Simulation summary

aluminium arsenide (AlAs) in F4̄3m, No. 216, arsenic recoil atom, PKA bonded to 4 Al, 144-atom supercell, T = 0 K, recoil about 3° off [100] and 52° from the direction to a bonded neighbor, impact parameter 1.9 Å with the Al atom 4.3 Å ahead, single trajectory at a PKA energy of 14.3 eV by r2SCAN molecular dynamics -> number of vacant Al sites left 0.00, number of vacant As sites left 1, number of atoms left out of place (interstitial, shifted or on another element's site) 2, number of atoms that took a like atom's site 0.00, final distance of the struck atom from its site 4.9 Å
aluminium antimonide (AlSb) in F4̄3m, No. 216, antimony recoil atom, 24.8 eV transferred to an atom coordinated to 4 Al, single event, 144 atoms per cell, 0 K, initial momentum along [-0.08 -1 -0.75], 33° off the direction to a bonded atom, Sb lying 4.3 Å downrange at a lateral offset of 0.7 Å by r2SCAN molecular dynamics -> number of vacant Al sites left 1, number of vacant Sb sites left 0.00, number of atoms left out of place (interstitial, shifted or on another element's site) 1, number of atoms that took a like atom's site 2, final distance of the struck atom from its site 4.1 Å